Simulation summary

| Crystal | Space group | Theory | Enthalpy of formation [eV/atom] |
|---|---|---|---|
| In5 Mg2 O2 Y1 | I4/mmm, tetragonal | DFT-PBEsol | -0.53 |